DFT results

Within DFT-PBE, Pb₂Pd₃S₂ (Imma) is found to have a formation energy of -0.40 eV atom⁻¹.
Within DFT (r2SCAN), InCoLu₂ (Fm3̄m) is found to have a formation energy of -0.33 eV atom⁻¹.
NaFeF₃ (sodium iron trifluoride) (Cmcm) was studied in r2SCAN+rVV10, where its formation energy equals -2.64 eV atom⁻¹.
Cs2AgIrCl6 (Fm-3m) was studied in r2SCAN+rVV10, where its formation energy equals -1.44 eV atom⁻¹.
Pt₃Ni₂O₈ (R3̄m) was studied in DFT (r2SCAN), where its formation energy equals -0.74 eV atom⁻¹.
ZrRhAs (Pnma) was studied in DFT (r2SCAN), where its formation energy equals -1.17 eV atom⁻¹.
NiVB (P6̄2m) was studied in DFT (r2SCAN), where its formation energy equals -0.52 eV atom⁻¹.
CuAgK₂F₆ (P2₁/m) was studied in DFT (r2SCAN), where its formation energy equals -2.23 eV atom⁻¹.
TaTiS₄ (C2/m) was studied in r2SCAN+rVV10, where its formation energy equals -1.37 eV atom⁻¹.
Li₄PbO₄ (lithium orthoplumbate) (Cmcm) was studied in hybrid DFT (HSE06), where its formation energy equals -1.62 eV atom⁻¹.
IrPdKF₇ (C2/c) was studied in DFT (r2SCAN), where its formation energy equals -1.90 eV atom⁻¹.
Ta₂CrO₆ (Immm) was studied in DFT-PBE, where its formation energy equals -2.49 eV atom⁻¹.
Within DFT (r2SCAN), V₃Nb₂Si₃ (Ibam) is found to have a formation energy of -0.63 eV atom⁻¹.
Co6Fe3Ge3O16 (P1) was studied in DFT (r2SCAN), where its formation energy equals -1.48 eV atom⁻¹.
Within r2SCAN+rVV10, RaTe₂ (I4/mcm) is found to have a formation energy of -1.35 eV atom⁻¹.
When MnSe (α, Fm-3m) is measured, the formation enthalpy is -171.5 kJ/mol, or -0.8887 eV/atom (298.15 K). Within DFT-PBE, NiAs-type manganese(II) selenide is found to have a formation energy of -0.22 eV atom⁻¹.
Within DFT (r2SCAN), Ba3MgRe2O9 (P-3m1) is found to have a formation energy of -2.58 eV atom⁻¹.
Within DFT (r2SCAN), OsLiSi (P4/nmm) is found to have a formation energy of -0.19 eV atom⁻¹.
LiMo3Se3 (P63/m) was studied in DFT (r2SCAN), where its formation energy equals -0.70 eV atom⁻¹.
When KVO3 (Pbcm) is measured, the formation enthalpy is -1170 kJ/mol (orthorhombic). KVO₃ (potassium vanadium trioxide) (Pbcm) was studied in DFT (r2SCAN), where its formation energy equals -2.54 eV atom⁻¹.
PbAgLi₂ (F4̄3m) was studied in DFT (r2SCAN), where its formation energy equals -0.30 eV atom⁻¹.
Within r2SCAN+U, Ni₃La₂O₉ (R3̄m) is found to have a formation energy of -1.75 eV atom⁻¹.
Within DFT-PBE, In₂W₁₅Sc₃ (P4/mmm) is found to have a formation energy of -0.07 eV atom⁻¹.
BaSbO₅H₃ (P1̄) was studied in r2SCAN+rVV10, where its formation energy equals -1.78 eV atom⁻¹.
Within DFT (r2SCAN), LiOCN (R3m) is found to have a formation energy of -1.07 eV atom⁻¹.
Co₂O₅P (Pnma) was studied in r2SCAN+U, where its formation energy equals -1.84 eV atom⁻¹.
Ta₃Ac₂K₃O₁₂ (R3̄) was studied in hybrid DFT (HSE06), where its formation energy equals -2.86 eV atom⁻¹.
Within DFT (r2SCAN), Al₂La₆As₇ (R3̄) is found to have a formation energy of -1.52 eV atom⁻¹.
Measurements on K2CO3 (P21/c) find a formation enthalpy of -1146 kJ/mol (298 K). Within hybrid DFT (HSE06), K₂CO₃ (pearl ash) (P6₃/mmc) is found to have a formation energy of -1.81 eV atom⁻¹.
BeBaSe₂ (I4̄2d) was studied in hybrid DFT (HSE06), where its formation energy equals -1.48 eV atom⁻¹.
Within DFT (r2SCAN), Re₂Hf₃Mg (P4/mmm) is found to have a formation energy of -0.26 eV atom⁻¹.
Within hybrid DFT (HSE06), CsSbF₆ (caesium hexafluoroantimonate) (F4̄3m) is found to have a formation energy of -2.65 eV atom⁻¹.